crystal & space group & system & functional & remark & surface energy per unit area [J m-2] \\
\hline
BaSr2Au6 & P6/mmm & (10-10) surface, 14.2 Å film & r2SCAN & - & 0.79 \\
B19 RhMo(100) slab & Pmma & film 13.1 angstroms in thickness & LDA & doubtful: it includes the strain energy of another functional's geometry & 2.80 \\
TiWB2 & Amm2 & (110) surface, 4.4 Å film & WC & doubtful: it includes the strain energy of another functional's geometry & 3.59 \\
Cu2P & Fm-3m & (111) surface, 9.4 Å film & TM & doubtful: it includes the strain energy of another functional's geometry & 0.96 \\
AuCu3-type Tl3Y(111) slab & Pm-3m & film 10.8 angstroms in thickness & HSE06 & doubtful: it includes the strain energy of another functional's geometry & 0.56 \\
Ni2PtSi4(11-20) slab & R-3m & film 5.5 angstroms in thickness & HSE06 & doubtful: it includes the strain energy of another functional's geometry & 1.65 \\
AlZrMg(10-10) slab & P-62m & film 20.4 angstroms in thickness & LDA & doubtful: it includes the strain energy of another functional's geometry & 1.67 \\
monazite-type strontium selenate(001) slab & - & film 10.4 angstroms in thickness & PBEsol & - & 0.36 \\
Ba2CN2Br2(010) slab & C2/m & film 11.5 angstroms in thickness & r²SCAN+SOC & - & 0.36 \\
Ga4ZnMg3(100) slab & Immm & film 6.0 angstroms in thickness & r²SCAN+SOC & doubtful: it includes the strain energy of another functional's geometry & 0.64 \\
In3AsSb2(010) slab & Cmc21 & film 9.3 angstroms in thickness & r2SCAN & - & 0.31 \\
Ni3Pt2Fe2(100) slab & C2/m & film 4.1 angstroms in thickness & MACE-MPA-0 (machine-learned potential) & - & 2.16 \\
L12 TiPt3 & Pm-3m & (311) surface, 3.5 Å film & PET-MAD-S 1.6 (machine-learned potential) & - & 2.27 \\
Al2Zn2Ca(110) slab & P4/nmm & film 8.3 angstroms in thickness & r2SCAN & - & 1.11 \\
IrBa2O4(001) slab & I4/mmm & film 6.6 angstroms in thickness & TM & doubtful: it includes the strain energy of another functional's geometry & 0.55 \\
Ga2AuPd2(100) slab & P4/mbm & film 3.6 angstroms in thickness & r2SCAN & - & 1.24 \\
KCsC2(010) slab & Pnma & film 5.9 angstroms in thickness & r2SCAN & - & 0.25 \\
SnPtMg2(0001) slab & P63/mmc & film 16.9 angstroms in thickness & r2SCAN & - & 0.94 \\
Ag5ZrMg4(110) slab & P4/mmm & film 6.8 angstroms in thickness & PBEsol & - & 1.09 \\
CoHfGe(100) slab & Pnma & film 9.6 angstroms in thickness & PBEsol & - & 2.41 \\
tetratantalum hafnium pentacarbide(001) slab & I4/m & film 8.9 angstroms in thickness & r2SCAN & - & 1.68 \\
Pb3SSeTe(010) slab & P21/m & film 8.7 angstroms in thickness & r2SCAN & - & 0.25 \\
RuSbAs(100) slab & P21/c & film 10.8 angstroms in thickness & LDA & doubtful: it includes the strain energy of another functional's geometry & 1.39 \\
CrHfP(001) slab & Pnma & film 3.7 angstroms in thickness & vdW-DF-cx & doubtful: it includes the strain energy of another functional's geometry & 2.70 \\